Formula & Space group & System & Functional & Ionization energy [eV] \\
\hline
Mg2C3 & Pnnm & (001) surface, 3.7 Å film & HISS & 4.44 \\